With r2SCAN meta-GGA, we obtain for La₂Pd₃SnZn₄ (space group P4̄m2) a density of states at the Fermi level of 0.56 per eV per atom.